DFT results

Formula	Space group	System	Theory	Conduction band minimum below the vacuum level [eV]
CsCdAuS2	Cmme	(241) surface, ending in S over Cs, from the bulk band edges	hybrid DFT (HSE06)	2.0
CsUO2(SeO3)Cl	P21/c, No. 14	(001)-oriented surface, outermost layer O, subsurface Cs, from the bulk band edges	DFT (r2SCAN)	4.2
LaYS3	P21/m	(10-1) surface, ending in S (out of LaS) over S, Y, La (out of LaS) and S, from the bulk band edges	hybrid DFT (HSE06)	5.0
AgAlTeSe	Cc	(11-1) surface, ending in Ag over Se, from the bulk band edges	hybrid DFT (HSE06)	3.7
matlockite-type BaClF	P4/nmm	(101) surface, ending in Cl over F, from the bulk band edges	DFT (r2SCAN)	1.6
Ba2YCu5S6	C2/m	(10-1) surface, ending in Cu over 2 S, from the bulk band edges	DFT (r2SCAN)	3.8
Ba2GeP2	P21/c, No. 14	(010)-oriented surface, outermost layer Ge, subsurface 2 P, from the bulk band edges	r²SCAN+rVV10	3.1
ZrP2S6	P42/m, No. 84	(201)-oriented surface, outermost layer S, subsurface S, from the bulk band edges	hybrid DFT (HSE06)	4.2
MgTi2O2(PO4)2	P21/c, No. 14	(10-1)-oriented surface, outermost layer O, subsurface O, O, a half-occupied layer of P, O, O and Ti, from the bulk band edges	hybrid DFT (HSE06)	5.5
Ba2HgS3	Pnma, No. 62	(001)-oriented surface, outermost layer Ba, subsurface S, from the bulk band edges	hybrid DFT (HSE06)	2.4
In4GeSb2Te	I-42m, No. 121	(101)-oriented surface, outermost layer a half-occupied layer of Te, subsurface In, from the bulk band edges	hybrid DFT (HSE06)	4.7
alpha-Gd2NCl3	-	(110)-oriented surface, outermost layer a half-occupied layer of Cl, subsurface Cl, pattern: 1 of 2 that end so, from the bulk band edges	DFT (r2SCAN)	2.8